DFT results

Formula  Space group  System  Functional  Remark  Result
SiGeO4  C222_1  -  HSE06 hybrid DFT  -  mass per unit volume 2.990 g/cm³; mean NN distance 1.635 angstrom; a-axis length 7.189 angstrom; lattice constant b 7.173 angstrom; unit-cell parameter c 7.095 angstrom; average distance between Si and its 4 nearest neighbours 1.617 angstrom
Cu2Ga4P2Se3S  C2  -  r2SCAN+D3(BJ)-ATM  -  ΔHf -0.57 eV/atom
Pd8Sn  I4/mmm  -  TM  -  density of states N(E) averaged over approximately EF ± 0.2 eV 1.065 states/eV per atom
Y2HfZrN4  P2/m  neutral Hf vacancy, 64-atom cell, μi = μi(pure element)  r2SCAN+SOC  doubtful: it includes the strain energy of another functional's geometry  defect formation enthalpy ΔHf 3.63 eV